* Sc2GaAlO6 [P-6m2], -2.25% uniaxial strain along [1-100], other dimensions held: r2SCAN electron effective mass 0.60 m_0
* Zn2STe [P3m1, no. 156], (11-20)-plane biaxial strain: -0.75%: PBEsol (remark: doubtful: the gap is so narrow that the bands may be inverted) electron effective mass 0.12 m_0